First-principles data

## a 4-atom Mg cluster on Ir(111), lowest form found, unreacted with the surface
PBEsol results
remark: the same calculation in r2SCAN+rVV10 missed its lab check
binding energy per atom against isolated adatoms (positive if bound): -0.14 eV
energy to detach one atom as an isolated adatom: -0.27 eV
energy per atom relative to the bulk metal: -0.96 eV
binding energy per atom against free atoms (positive if bound): 2.68 eV
energy to split into adsorbed clusters of 2 and 2 atoms: -0.14 eV